First-principles data

HSE06 predicts that Ti on B's site in cubic BAs (space group F-43m) (charge -1, 2 unpaired electrons, Ti relaxed off the site, like an interstitial beside a vacancy) (remark: from a small supercell, whose images affect the defect strongly) has an on-site force constant of Ti (softest direction) of 16.6 eV/Å², an on-site force constant of Ti (intermediate direction) of 20.4 eV/Å² and an on-site force constant of Ti (stiffest direction) of 20.4 eV/Å².